crystal & space group & functional & atomic volume [Å³ per atom] \\
\hline
Ta6WMo5 & Immm & r²SCAN & 16.7 \\
ZnSnHg4S2Se4 & Cm & PBEsol & 26.9 \\